Calculated properties

Within MACE-MPA-0 (machine-learned potential), LaYPS (space group R3m) is found to have an elastic stiffness c44 of 60.66 GPa, a Poisson's ratio (Hill) of 0.251, a longitudinal wave velocity of the polycrystalline aggregate of 5.362 km s⁻¹, a transverse wave speed c_T in a polycrystalline solid of 3.093 km s⁻¹ and a Debye temperature Θ_D from the average sound velocity of 353.4 K. Cd2SnS2Se (space group No. 156) was studied in PET-OMat-S (machine-learned potential), where its elastic stiffness c44 equals 25.65 GPa, its Poisson's ratio (Hill) equals 0.315, its longitudinal wave velocity of the polycrystalline aggregate equals 3.936 km s⁻¹, its transverse wave speed c_T in a polycrystalline solid equals 2.045 km s⁻¹ and its Debye temperature Θ_D from the average sound velocity equals 238.9 K. Within PBEsol, SrRu2O6 (space group No. 193) is found to have an elastic stiffness c44 of 29.05 GPa, a Poisson's ratio (Hill) of 0.346, a longitudinal wave velocity of the polycrystalline aggregate of 5.286 km s⁻¹, a transverse wave speed c_T in a polycrystalline solid of 2.565 km s⁻¹ and a Debye temperature Θ_D from the average sound velocity of 360.4 K. Within MACE-MPA-0 (machine-learned potential), LaPd2Zn2 (space group No. 69) is found to have an elastic stiffness c44 of 22.71 GPa, a Poisson's ratio (Hill) of 0.388, a longitudinal wave velocity of the polycrystalline aggregate of 3.549 km s⁻¹, a transverse wave speed c_T in a polycrystalline solid of 1.516 km s⁻¹ and a Debye temperature Θ_D from the average sound velocity of 188.3 K. Within PET-MAD-S 1.6 (machine-learned potential), W2MoN3 (space group P-6m2) is found to have an elastic stiffness c44 of 81.35 GPa, a Poisson's ratio (Hill) of 0.332, a longitudinal wave velocity of the polycrystalline aggregate of 5.899 km s⁻¹, a transverse wave speed c_T in a polycrystalline solid of 2.956 km s⁻¹ and a Debye temperature Θ_D from the average sound velocity of 456.4 K. NaBaAgSnSe4 (space group I-4) was studied in PET-MAD-S 1.6 (machine-learned potential), where its elastic stiffness c44 equals 14.18 GPa, its Poisson's ratio (Hill) equals 0.313, its longitudinal wave velocity of the polycrystalline aggregate equals 3.192 km s⁻¹, its transverse wave speed c_T in a polycrystalline solid equals 1.666 km s⁻¹ and its Debye temperature Θ_D from the average sound velocity equals 180.2 K. LaFeSn3 (space group No. 107) was studied in PET-OMat-S (machine-learned potential), where its elastic stiffness c44 equals 22.84 GPa, its Poisson's ratio (Hill) equals 0.302, its longitudinal wave velocity of the polycrystalline aggregate equals 3.814 km s⁻¹, its transverse wave speed c_T in a polycrystalline solid equals 2.030 km s⁻¹ and its Debye temperature Θ_D from the average sound velocity equals 232.2 K. Within SevenNet-l3i5 (machine-learned potential), Sc3RuAl3Sn2 (space group No. 189) is found to have an elastic stiffness c44 of 45.27 GPa, a Poisson's ratio (Hill) of 0.325, a longitudinal wave velocity of the polycrystalline aggregate of 5.032 km s⁻¹, a transverse wave speed c_T in a polycrystalline solid of 2.565 km s⁻¹ and a Debye temperature Θ_D from the average sound velocity of 318.0 K. Within PET-OMat-S (machine-learned potential), W4Mo3 (space group No. 160) is found to have an elastic stiffness c44 of 140.5 GPa, a Poisson's ratio (Hill) of 0.293, a longitudinal wave velocity of the polycrystalline aggregate of 5.453 km s⁻¹, a transverse wave speed c_T in a polycrystalline solid of 2.952 km s⁻¹ and a Debye temperature Θ_D from the average sound velocity of 389.1 K. Within MACE-MPA-0 (machine-learned potential), Ni2Zn2Ge (space group No. 164) is found to have an elastic stiffness c44 of 51.69 GPa, a Poisson's ratio (Hill) of 0.313, a longitudinal wave velocity of the polycrystalline aggregate of 4.981 km s⁻¹, a transverse wave speed c_T in a polycrystalline solid of 2.598 km s⁻¹ and a Debye temperature Θ_D from the average sound velocity of 358.6 K. Within HSE06+D3(BJ), TaWS2Te2 (space group P-6m2) is found to have an elastic stiffness c44 of 28.94 GPa and a Poisson's ratio (Hill) of 0.256. BaPd4Ge4 (space group No. 87) was studied in MACE-MPA-0 (machine-learned potential), where its elastic stiffness c44 equals 17.07 GPa, its Poisson's ratio (Hill) equals 0.413, its longitudinal wave velocity of the polycrystalline aggregate equals 3.546 km s⁻¹, its transverse wave speed c_T in a polycrystalline solid equals 1.366 km s⁻¹ and its Debye temperature Θ_D from the average sound velocity equals 169.6 K. Within MACE-MPA-0 (machine-learned potential), IrInO4 (space group No. 109) is found to have an elastic stiffness c44 of 65.92 GPa, a Poisson's ratio (Hill) of 0.358, a longitudinal wave velocity of the polycrystalline aggregate of 5.528 km s⁻¹, a transverse wave speed c_T in a polycrystalline solid of 2.602 km s⁻¹ and a Debye temperature Θ_D from the average sound velocity of 378.4 K. Co2NiCu (space group No. 160) was studied in EAM (force field), where its elastic stiffness c44 equals 57.74 GPa, its Poisson's ratio (Hill) equals 0.314, its longitudinal wave velocity of the polycrystalline aggregate equals 5.302 km s⁻¹, its transverse wave speed c_T in a polycrystalline solid equals 2.763 km s⁻¹ and its Debye temperature Θ_D from the average sound velocity equals 411.0 K. Sr2BiSbO6 (space group No. 146) was studied in r2SCAN, where its elastic stiffness c44 equals 49.21 GPa, its highest phonon frequency at q = 0 for the cell used in the calculation equals 670.5 cm-1, its Poisson's ratio (Hill) equals 0.328, its longitudinal wave velocity of the polycrystalline aggregate equals 4.986 km s⁻¹, its transverse wave speed c_T in a polycrystalline solid equals 2.522 km s⁻¹ and its Debye temperature Θ_D from the average sound velocity equals 336.7 K. Within PBEsol, MgZrIrAl (space group F-43m) is found to have an elastic stiffness c44 of 101.7 GPa, a Poisson's ratio (Hill) of 0.312, a longitudinal wave velocity of the polycrystalline aggregate of 5.279 km s⁻¹, a transverse wave speed c_T in a polycrystalline solid of 2.761 km s⁻¹ and a Debye temperature Θ_D from the average sound velocity of 362.3 K. Within MACE-MPA-0 (machine-learned potential), Co2Ag (space group P-3m1) is found to have an elastic stiffness c44 of 38.68 GPa, a Poisson's ratio (Hill) of 0.336, a longitudinal wave velocity of the polycrystalline aggregate of 4.940 km s⁻¹, a transverse wave speed c_T in a polycrystalline solid of 2.455 km s⁻¹ and a Debye temperature Θ_D from the average sound velocity of 345.4 K. Within EAM (force field), PdAu8 (space group I4/mmm) is found to have an elastic stiffness c44 of 45.74 GPa, a Poisson's ratio (Hill) of 0.416, a longitudinal wave velocity of the polycrystalline aggregate of 3.369 km s⁻¹, a transverse wave speed c_T in a polycrystalline solid of 1.277 km s⁻¹ and a Debye temperature Θ_D from the average sound velocity of 168.6 K. YCuZn (space group No. 189) was studied in PET-MAD-S 1.6 (machine-learned potential), where its elastic stiffness c44 equals 51.51 GPa, its Poisson's ratio (Hill) equals 0.301, its longitudinal wave velocity of the polycrystalline aggregate equals 4.316 km s⁻¹, its transverse wave speed c_T in a polycrystalline solid equals 2.302 km s⁻¹ and its Debye temperature Θ_D from the average sound velocity equals 289.0 K. SrCaGe (space group P4/nmm) was studied in PBEsol, where its elastic stiffness c44 equals 16.63 GPa, its Poisson's ratio (Hill) equals 0.253, its longitudinal wave velocity of the polycrystalline aggregate equals 4.047 km s⁻¹, its transverse wave speed c_T in a polycrystalline solid equals 2.326 km s⁻¹ and its Debye temperature Θ_D from the average sound velocity equals 245.9 K. Ti5NbAl2C4 (space group P-3m1) was studied in MACE-MPA-0 (machine-learned potential), where its elastic stiffness c44 equals 91.30 GPa and its Poisson's ratio (Hill) equals 0.213. zircon-type ScVO4 (space group No. 141) was studied in HSE06, where its elastic stiffness c44 equals 26.01 GPa, its Poisson's ratio (Hill) equals 0.367, its longitudinal wave velocity of the polycrystalline aggregate equals 7.719 km s⁻¹, its transverse wave speed c_T in a polycrystalline solid equals 3.535 km s⁻¹ and its Debye temperature Θ_D from the average sound velocity equals 522.0 K. Within MACE-MPA-0 (machine-learned potential), MnFe2Pt (space group I4/mmm) (remark: not the ground state; doubtful: it relaxed to a cell whose proportions differ from the given one's by over 8%) is found to have an elastic stiffness c44 of 105.3 GPa, a Poisson's ratio (Hill) of 0.281, a longitudinal wave velocity of the polycrystalline aggregate of 4.648 km s⁻¹, a transverse wave speed c_T in a polycrystalline solid of 2.567 km s⁻¹ and a Debye temperature Θ_D from the average sound velocity of 362.1 K. Nb8V (space group No. 139) was studied in SevenNet-0 (machine-learned potential), where its elastic stiffness c44 equals 9.16 GPa and its Poisson's ratio (Hill) equals 0.465.